Simulation summary

H6O2ICl (space group R3m), -1% biaxial strain in the (0001) plane by HSE12s => calculated band gap 5.6 eV